Sc8C5 (C2/m) | DFT (r2SCAN) | shear modulus μ: 48.4 GPa | E: 125 GPa | Poisson's ratio (μ): 0.29 | volumetric mass density: 3.29 g/cm³ | bulk modulus (K): 100 GPa | elastic anisotropy (universal index): 1.6
KNdTe$_4$ (P4/nbm) | r2SCAN+rVV10 | electric field gradient (EFG) V$_{zz}$ at potassium nuclei: -0.28 ×10²¹ V/m² | η$_Q$(K): 0.00 | magnitude of the K quadrupole coupling constant: 0.411 MHz | position of the highest-frequency peak in the potassium NQR spectrum: 0.206 MHz | electric field gradient (EFG) V$_{zz}$ at tellurium nuclei: 72.4 ×10²¹ V/m² | η$_Q$(Te): 0.16
Ti$_8$PdAu$_3$ (P4/mmm) | DFT (r2SCAN) | average Pd Bader charge: -1.47 e | average Au Bader charge: -1.37 e
Na2Y3AgSe6 (C2/m) | r2SCAN+rVV10 | energy separation ΔE to the next valence band: 0.00 eV
V$_7$Ru$_6$B$_8$ (P6/m) | DFT (r2SCAN) | mean Bader atomic volume of vanadium: 8.5 Å^3 | mean Bader atomic volume of ruthenium: 15.0 Å^3 | mean Bader atomic volume of boron: 8.0 Å^3
ScRuPdGa (F-43m) | DFT (r2SCAN) | imaginary part of the interband dielectric function at 0.5 eV: 55 | imaginary part of the interband dielectric function at 0.75 eV: 56 | imaginary part of the interband dielectric function at 1 eV: 45 | imaginary part of the interband dielectric function at 1.25 eV: 33 | imaginary part of the interband dielectric function at 1.5 eV: 22 | imaginary part of the interband dielectric function at 2 eV: 15
CaMnGe$_2$ (P2$_1$/m) | DFT (r2SCAN) | density of electronic states at ε$_F$: 0.40 per eV per atom
TbZnPO (R-3m) | DFT (r2SCAN) | electron occupation of the 2p subshell per oxygen atom: 4.9 | occupied O 2p band centre relative to the VBM: -4.47 eV
FePt$_3$Cu$_2$ (Cmmm) | hybrid DFT (HSE06) | computed VBM–CBM gap: 0.00 eV
Hf$_3$PdSb$_7$ (Pnma) | DFT (r2SCAN) | N(E$_F$) with SOC: 0.28 per eV per atom
ScFe$_2$B$_2$C (I4/mmm) | DFT (r2SCAN) | elastic constant C$_{11}$: 249 GPa | elastic constant C$_{12}$: 188 GPa | elastic constant C$_{13}$: 80.6 GPa | elastic constant C$_{33}$: 412 GPa | elastic constant C$_{44}$: 69.3 GPa | elastic constant C$_{66}$: 176 GPa
YbNiIn4 (Cmcm) | DFT (r2SCAN) | shear modulus μ: 32.2 GPa | E: 83.3 GPa | Poisson's ratio (μ): 0.29 | volumetric mass density: 8.73 g/cm³ | bulk modulus (K): 67.0 GPa | elastic anisotropy (universal index): 0.65
La$_2$PdAgZn$_4$ (Amm2) | DFT (r2SCAN) | perceptual lightness L*: 81 | CIELAB a*: -4 | b* (CIELAB color): 6 | chroma in the CIE L*a*b* colour space: 7
Cs$_3$HF$_2$ (P-3m1) | r2SCAN+rVV10 | E_above_hull: 5 meV/atom | atomization energy per atom: 3.11 eV atom⁻¹ | volumetric mass density: 4.38 g/cm³
Ti$_3$Co$_2$ (P4/mmm) | DFT (r2SCAN) | computed VBM–CBM gap: 0.00 eV
LaRu$_2$GeAs (I4mm), 99Ru Mössbauer parameters | DFT (r2SCAN) | Ru isomer shift relative to Ru metal: -0.52 mm/s | Ru quadrupole coupling constant: 0.09 mm/s | electric field gradient (EFG) V$_{zz}$ at ruthenium nuclei: 1.20 ×10²¹ V/m² | η$_Q$(Ru): 0.83
La$_2$RuC (Immm), 99Ru Mössbauer parameters | r2SCAN+rVV10 | Ru isomer shift relative to Ru metal: 0.07 mm/s | Ru quadrupole coupling constant: -2.25 mm/s | electric field gradient (EFG) V$_{zz}$ at ruthenium nuclei: -29.0 ×10²¹ V/m² | η$_Q$(Ru): 0.07
Ni$_2$MnIrO$_8$ (Cmmm) | r2SCAN+U | density of electronic states at ε$_F$: 0.33 per eV per atom
La$_3$P (Pnma) | r2SCAN+rVV10 | d$_{NN}$(La–P): 3.07 Å
Rb$_3$Ag$_2$NiF$_9$ (P-3m1) | DFT (r2SCAN) | Curie temperature: 383 K | T$_{ord}$ (mean field): 609 K | T$_{CW}$: -338 K | width of the magnon spectrum: 802 meV
ScRu$_4$B$_4$ (I4$_1$/acd) | DFT (r2SCAN) | magnitude of the Ru quadrupole coupling constant: 68.8 MHz | position of the highest-frequency peak in the ruthenium NQR spectrum: 19.1 MHz | electric field gradient (EFG) V$_{zz}$ at boron nuclei: 0.46 ×10²¹ V/m² | η$_Q$(B): 0.92 | magnitude of the B quadrupole coupling constant: 0.454 MHz | position of the highest-frequency peak in the boron NQR spectrum: 0.257 MHz
La$_6$PdGe$_2$ (P-62m) | DFT (r2SCAN) | elastic constant C$_{11}$: 63.0 GPa | elastic constant C$_{12}$: 38.1 GPa | elastic constant C$_{13}$: 41.1 GPa | elastic constant C$_{33}$: 77.4 GPa | elastic constant C$_{44}$: 24.4 GPa
KLuBeF$_6$ (P2$_1$/m) | hybrid DFT (HSE06) | computed min. direct gap: 9.97 eV | computed electronic band gap E$_g$ with SOC included: 9.79 eV | computed minimum vertical band gap in the presence of SOC: 9.94 eV
Ag5SeO6 (C2/m) | DFT (r2SCAN) | electron occupation of the 4d subshell per silver atom: 9.8 | occupied Ag 4d band center relative to the Fermi level: -2.84 eV | electron occupation of the 4p subshell per selenium atom: 1.5 | occupied Se 4p band center relative to the Fermi level: -7.35 eV | electron occupation of the 2p subshell per oxygen atom: 4.9 | occupied O 2p band center relative to the Fermi level: -3.91 eV
C$_{10}$H$_{16}$Ga$_2$ (P2$_1$/c) | r2SCAN+rVV10 | electron occupation of the 4s subshell per gallium atom: 0.9 | occupied Ga 4s band centre relative to the VBM: -5.02 eV | electron occupation of the 4p subshell per gallium atom: 1.3 | electron occupation of the 2p subshell per carbon atom: 3.4 | occupied C 2p band centre relative to the VBM: -3.49 eV | electron occupation of the 1s subshell per hydrogen atom: 0.8
La2PdAl6Si4 (R-3m) | DFT (r2SCAN) | elastic constant C$_{11}$: 157 GPa | elastic constant C$_{12}$: 48.9 GPa | elastic constant C$_{13}$: 51.2 GPa | elastic constant C$_{33}$: 152 GPa | elastic constant C$_{44}$: 42.2 GPa | elastic constant C$_{14}$: 12.6 GPa
Mn$_2$Ni$_9$In (P4/mmm) | DFT (r2SCAN) | 450 nm reflectance: 57 % | 550 nm reflectance: 62 % | 633 nm reflectance: 62 % | 650 nm reflectance: 62 %
Cs2AuIF8 (Immm) | DFT (r2SCAN) | mean Bader atomic volume of cesium: 34.3 Å^3 | mean Bader atomic volume of gold: 16.6 Å^3 | mean Bader atomic volume of iodine: 25.9 Å^3 | mean Bader atomic volume of fluorine: 15.5 Å^3
La2MgRuO6 (R-3) | DFT (r2SCAN) | bulk modulus B: 167 GPa
Ni$_5$ZnTe (P4/mmm) | DFT (r2SCAN) | computed VBM–CBM gap: 0.00 eV
FrTlF$_2$ (C2/m) | r2SCAN + spin-orbit coupling | E$_g$ (r2SCAN+SOC): 3.94 eV
C$_{32}$H$_{28}$N$_4$NiO$_8$ (P-1) | r2SCAN+rVV10 | shear modulus μ: 8.0 GPa | E: 20.9 GPa | Poisson's ratio (μ): 0.30 | volumetric mass density: 1.54 g/cm³ | bulk modulus (K): 12.4 GPa | elastic anisotropy (universal index): 5.7